DFT results

- clean rutile TiO2(110) surface, reaction Ti* + CH3COOH(g) → Ti(CH3COO)* + H* (on O) at a top Ti atom (originally bonded to 5 O), 1.15 nm² supercell: RPBE//r2SCAN+rVV10 (remark: not checked against measurements; sensitive to the slab's thickness) energy of reaction for ligand uptake -0.83 eV
- ZnCl2(100) (δ polymorph), reaction Zn(CH3)* + Cl* + CH4(g) → Zn(CH3)2* + HCl(g) at a top Zn atom (originally bonded to 4 Cl), 1.82 nm² supercell: rev-vdW-DF2//r2SCAN+rVV10 (remark: not checked against measurements; a state may be metastable) energy of reaction for ligand uptake 2.09 eV
- chlorinated monoclinic HfO2(-111), with 9.2 Cl per nm², reaction Hf* + Cl* + CH4(g) → Hf(CH3)* + HCl(g) at a top Hf atom (originally bonded to 4 O and 3 Cl), 1.31 nm² cell: r2SCAN+rVV10 (remark: not checked against measurements; includes the strain of a crowded layer; may include a rearrangement of the surface) energy of reaction for ligand uptake 1.94 eV
- clean rutile SnO2(110) surface, reaction Sn(acac)3* + Hacac(g) → Sn(acac)4* + H* (on O) at a top Sn atom (originally bonded to 5 O), 1.29 nm² supercell: HSE06-D3(BJ)//r2SCAN+rVV10 (remark: not checked against measurements; a state may be metastable; crowded by its periodic images; sensitive to the slab's thickness) energy of reaction for ligand uptake -1.48 eV
- HfF4(100) facet, reaction Hf(C2H5)3* + F* + C2H6(g) → Hf(C2H5)4* + HF(g) at a top Hf atom (originally bonded to 6 F), 1.52 nm² supercell: RPBE//r2SCAN+rVV10 (remark: not checked against measurements) energy of reaction for ligand uptake 3.09 eV
- ZnF2(110) facet, reaction ZnH* + F* + H2(g) → ZnH2* + HF(g) at a top Zn atom (originally bonded to 5 F), 1.65 nm² supercell: HSE06-D3(BJ)//r2SCAN+rVV10 (remark: not checked against measurements; a state may be metastable) energy of reaction for ligand uptake 1.24 eV
- surface-fluorinated α-Al2O3(0001), 15.3 F nm⁻², reaction Al* + F* + SiI4(g) → AlI* + SiFI3(g) at a top Al atom (originally bonded to 3 O and 3 F), 1.37 nm² supercell: rev-vdW-DF2//r2SCAN+rVV10 (remark: not checked against measurements) energy of reaction for ligand uptake 1.34 eV
- ScF3(100) at its fivefold site, reaction Sc(CH3)2* + F* + Al(CH3)3(g) → Sc(CH3)3* + AlF(CH3)2(g) at a top Sc atom (originally bonded to 5 F), 1.62 nm² cell: ωB97M-V//r2SCAN+rVV10 (remark: not checked against measurements) energy of reaction for ligand uptake 0.56 eV
- LaF3(0001) facet, reaction La(OCH3)2* + F* + CH3OH(g) → La(OCH3)3* + HF(g) at a top La atom (originally bonded to 9 F), 1.33 nm² supercell: HSE06-D3(BJ)//r2SCAN+rVV10 (remark: not checked against measurements) energy of reaction for ligand uptake 0.58 eV
- α-AlF3(01-12) with one added AlF3 unit, reaction Al(hfac)2* + F* + Hhfac(g) → Al(hfac)3* + HF(g) at the added Al atom (originally bonded to 5 F), 1.92 nm² cell: HSE06-D3(BJ)//r2SCAN+rVV10 (remark: not checked against measurements; a state may be metastable; crowded by its periodic images) energy of reaction for ligand uptake 0.09 eV
- ZnO(10-10) (wurtzite, P6_3mc, bare surface), reaction Zn(OiPr)* + iPrOH(g) → Zn(OiPr)2* + H* (on O) at a top Zn atom (originally bonded to 3 O), 1.34 nm² supercell: HSE06-D3(BJ)//r2SCAN+rVV10 (remark: not checked against measurements) energy of reaction for ligand uptake -1.60 eV
- amorphous-state ZrF4, reaction Zr* + F* + Sn(acac)2(g) → Zr(acac)* + SnF(acac)(g) at a top Zr atom (originally bonded to 6 F), 1.39 nm² supercell: r2SCAN+rVV10 (remark: not checked against measurements; one site of one small amorphous model) energy of reaction for ligand uptake -0.95 eV
- NiCl2(10-14) facet, reaction Ni* + Cl* + H2(g) → NiH* + HCl(g) at a top Ni atom (originally bonded to 5 Cl), 1.44 nm² supercell: ωB97M-V//r2SCAN+rVV10 (remark: not checked against measurements; a state may be metastable) energy of reaction for ligand uptake 1.81 eV
- amorphous SiO2 with 1.4 free OH per nm², reaction Si* + Hacnac(g) → Si(acnac)* + H* (on O) (acnac = 4-iminopent-2-en-2-olate) at a top Si atom (originally bonded to 4 O), 1.45 nm² supercell: HSE06-D3(BJ)//r2SCAN+rVV10 (remark: not checked against measurements; a state may be metastable; one patch of a glass that a learned potential made; the site is in a strained three-membered ring; the surface is metastable, as it has a lower form) energy of reaction for ligand uptake -2.06 eV
- MgCl2(10-14) facet, reaction Mg* + CO(g) → Mg(CO)* at a top Mg atom (originally bonded to 5 Cl), 1.56 nm² supercell: HSE06-D3(BJ)//r2SCAN+rVV10 (remark: not checked against measurements) energy of reaction for ligand uptake -0.42 eV
- clean (-111) facet of m-ZrO2, reaction Zr(acac)3* + Hacac(g) → Zr(acac)4* + H* (on O) at a top Zr atom (originally bonded to 6 O), 1.33 nm² supercell: ωB97M-V//r2SCAN+rVV10 (remark: not checked against measurements; a state may be metastable; crowded by its periodic images) energy of reaction for ligand uptake -1.30 eV
- GaF3(01-12) at its fivefold site, reaction Ga* + PMe3(g) → Ga(PMe3)* at a top Ga atom (originally bonded to 5 F), 2.01 nm² cell: HSE06-D3(BJ)//r2SCAN+rVV10 (remark: not checked against measurements) energy of reaction for ligand uptake -2.53 eV
- Ru(0001) with a single adatom, reaction RuCl2(PMe3)* + PMe3(g) → RuCl2(PMe3)2* at the added Ru atom (originally bonded to 3 Ru), 1.57 nm² supercell: rev-vdW-DF2//r2SCAN+rVV10 (remark: not checked against measurements; a state may be metastable; its electronic state is in doubt) energy of reaction for ligand uptake -1.72 eV
- amorphous-state AlOF, reaction AlBr2* + F* + SiBr4(g) → AlBr3* + SiFBr3(g) at a top Al atom (originally bonded to 4 F and 2 O), rebuilt surface structure, A_cell = 1.39 nm²: HSE06-D3(BJ)//r2SCAN+rVV10 (remark: not checked against measurements; a state may be metastable; one site of one small amorphous model) energy of reaction for ligand uptake 0.33 eV
- CuI(110) facet, reaction Cu* + TMEDA(g) → Cu(TMEDA)* (TMEDA = tetramethylethylenediamine) at a top Cu atom (originally bonded to 3 I), 1.52 nm² supercell: rev-vdW-DF2//r2SCAN+rVV10 (remark: not checked against measurements; includes a rearrangement of the surface) energy of reaction for ligand uptake -1.14 eV
- LiF(100) facet, reaction Li* + CH3CN(g) → Li(CH3CN)* at a top Li atom (originally bonded to 5 F), 1.18 nm² supercell: RPBE//r2SCAN+rVV10 (remark: not checked against measurements) energy of reaction for ligand uptake 0.12 eV
- SrF2(111) facet, reaction Sr* + F* + C2H6(g) → Sr(C2H5)* + HF(g) at a top Sr atom (originally bonded to 7 F), 1.29 nm² supercell: r2SCAN+rVV10 (remark: not checked against measurements) energy of reaction for ligand uptake 3.31 eV
- CaF2(111), reaction Ca* + F* + HCl(g) → CaCl* + HF(g) at a top Ca atom (originally bonded to 7 F), 1.52 nm² cell: HSE06-D3(BJ)//r2SCAN+rVV10 (remark: not checked against measurements) energy of reaction for ligand uptake -0.33 eV
- amorphous-state HfF4, reaction Hf(hfac)2* + F* + Hhfac(g) → Hf(hfac)3* + HF(g) at a top Hf atom (originally bonded to 6 F), 1.39 nm² supercell: r2SCAN+rVV10 (remark: not checked against measurements; a state may be metastable; crowded by its periodic images; includes a rearrangement of the surface; one site of one small amorphous model) energy of reaction for ligand uptake 0.74 eV